According to r²SCAN+rVV10, polar Pca2₁ orthorhombic ZrO2 ((011) thin film, +2% biaxial misfit strain, collective polarization reversal with the roles of the polar and spacer layers interchanged) (remark: not checked against measurements) has a polarization reversal barrier of 42.4 meV per formula unit, a Ps = ΔP/2 along the c axis of 47.7 μC/cm² and a spontaneous polarization along the film normal of 33.0 μC/cm². At the r²SCAN ΔSCF level, an O atom (neighbours Ga at 1.88 Å (which has 5 O), Ga at 2.01 Å (6 O), In at 2.17 Å (6 O), In at 2.34 Å (6 O); 2.69 Å from the defect) at an O vacancy (charge +2; the missing O was bonded to 1 In and 2 Ga; nearest metals Ga at 2.1 Å, In at 2.1 Å, Ga at 2.2 Å, Ga at 2.6 Å and Ga at 3.4 Å) in a-InGaO (In:Ga = 1:2) (remark: not checked against measurements; a learned potential made the glass; without the cell's charged background, about 0.2 eV higher per unit of positive charge) shows a XPS chemical shift ΔEb of the O 1s level relative to its mean in the defect-free film of 0.26 eV. At the harmonic transition-state theory on r²SCAN+rVV10//rev-vdW-DF2 level, the CH2C(CH)NH2* → CH2C(CH)NH* + H* step on the (101) face of Al/Cu-terminated θ-CuAl2 (remark: the same calculation in rev-vdW-DF2 missed its lab check on barriers; the surface itself rearranges) shows a log10 of the forward rate constant in s⁻¹ at 200 °C of 1.3, a log10 of the forward rate constant in s⁻¹ at 300 °C of 3.3 and a log10 of the forward rate constant in s⁻¹ at 400 °C of 4.6. At the LAK on r²SCAN geometries level, an O atom (bonded to 2 In and 2 Ga; to 1 In and 2 Ga without the defect; 2.85 Å from the defect) at an O vacancy with one H 2.6 Å away (charge -1; as H on metal; the missing O was bonded to 2 In and 1 Ga; the metals nearest to the vacant site are In at 1.4 Å, In at 1.9 Å, Ga at 2.2 Å, In at 3.4 Å and In at 3.4 Å) in amorphous In-Ga oxide (In:Ga = 2:1) (remark: such values missed their lab check; a learned potential made the glass; metals trap two of the electrons, and in HSE06 such forms are almost never as stable as charge +1) shows a ¹⁷O NMR quadrupolar coupling parameter C_Q of 2.34 MHz. According to r²SCAN+rVV10, the reaction Ga(CH3)2* → GaCH3* + CH3* (decomposition of an adsorbed fragment; the group's CH3 moves to a surface Si atom that is three or more bonds from its site, and its Ga atom bonds to a surface Ge atom that is two bonds from its site) at the two atoms of one dimer (Si-Ga(CH3)2 and Si-CH3) on Si0.5Ge0.5(001)-(2×1) at the Si in-plane lattice parameter (ε = −2.0%), otherwise clean (cell cross-section 2.36 nm² parallel to the surface) (remark: a state with two lone dangling bonds may have a lower, spin-polarized form; one random arrangement of the alloy; the reference surface isn't in its lowest form; the reference surface relaxed to a lower form) has a new C-Si bond length in the product of 1.88 angstrom and a new Ga-Ge bond length in the product of 2.51 angstrom. At the PBEsol ΔSCF on r²SCAN+rVV10 geometries level, a Si atom (bonded to 4 O, and to Si of the surface) of intact adsorbed Si(OEt)4 on bare (001) surface of C54-TiSi2 (adsorbed at an areal density of 0.64/nm²) (remark: not checked against measurements; the thin slab distorts; the surface is metastable, as it has a lower form) shows a core-level Si 2p3/2 binding-energy shift (relative to Si bonded to 4 O in gaseous Si(OEt)4, after adding the adsorbate-free surface's work function) of -1.98 eV. According to HISS, interstitial C near the interface of SiO2 on the polar faces of 4H-SiC (model 3) (0.9 Å into the amorphous SiO2 from interface 1, the Si face, (0001), of 4H-SiC against SiO2, bonded to 1 C + 1 H at charge +2, bonded to 1 C + 1 H + 1 Si at charge -2, Fermi level at the VBM of 4H-SiC, against graphite) (remark: one site in one model; the defect moves or rebonds away from this site; not checked against measurements) has a formation energy (q = +2) of -0.75 eV, a formation energy (q = +1) of -0.13 eV, a formation energy (q = 0) of 1.21 eV, a formation energy (q = -1) of 5.14 eV and a formation energy (q = -2) of 9.58 eV. At the r2SCAN meta-GGA level, a Ga atom (bonded to 4 O; 3.62 Å from the defect) at an O vacancy holding one H (charge +1; as H on metal; the missing O was bonded to 2 Ga and 1 Zn; nearest metals Ga at 1.6 Å, Zn at 2.3 Å, Ga at 2.8 Å, Ga at 2.8 Å and Ga at 3.2 Å) in a-GaZnO (Ga:Zn = 5:1) (remark: such values missed their lab check; a learned potential made the glass) shows a ⁷¹Ga C_Q of 26.7 MHz and an asymmetry parameter of the nuclear quadrupole interaction of 0.57. According to r²SCAN with semicore states, a Zn atom (bonded to 4 O at 1.91 to 2.01 Å) in a-GaZnO (Ga:Zn = 1:1) (quenched, defect-free, sample ID 7) (remark: such values missed their lab check; a learned potential made the glass) has an electric quadrupole interaction constant C_Q(⁶⁷Zn) of 18.8 MHz. According to LAK on r²SCAN+rVV10 geometries, 2H-stacked MoSe2 (P63/mmc) in which tellurium substitutes for 2.08% of the selenium atoms (impurity density 6.7×10²⁰ cm⁻³) (bulk layered compound, periodic impurities in the neutral charge state, lattice vectors from r2SCAN+rVV10 before doping, SOC off) (remark: the same calculation in HSE06 missed its lab check) has a theoretical doping-induced band gap change between the host-like band edges of -0.017 eV. According to HSE06 hybrid DFT, an O atom (bonded to 4 Zr at 2.08 to 2.40 Å; 2.6 Å from the defect's centre; 6.0 Å into the amorphous ZrO2 from the interface) at an O vacancy (charge +2; 5.7 Å into the amorphous ZrO2 from the interface) in a stack of all-amorphous ZrO2-on-Al2O3 stack (remark: one small model of the interface; includes a wider rearrangement of the stack) has a net charge on O from ground-state IAO population analysis of -0.81 e. At the transition-state theory on rev-vdW-DF2//r²SCAN+rVV10 level, the reaction Ga(CH3)3(g) + H* → Ga(CH3)2* + CH4(g) (exchange with a surface group; the molecule's C atom bonds to the surface group's H atom, and the rest of the molecule stays on the surface) at a surface N adatom on H-covered GaN(0001)-2×2 with N adatoms (1.05 nm² cell) (remark: not checked against measurements; a lower path may exist) shows a lg(k/s⁻¹), adsorbed state → TS, at 700 °C of 8.4 and a lg(k/s⁻¹), adsorbed state → TS, at 900 °C of 9.2.